First-principles data

(001)-oriented IrK2Cl2Br4 surface (#12), 17.5 Å film by r2SCAN -> vacuum work function 5.98 eV